strontium calcium ruthenium hydride SrCaRuH$_6$ in No. 216; RPA@r2SCAN; energy of mixing from Sr2RuH6 and Ca2RuH6 in the Fm-3m structure: 9.820 meV/atom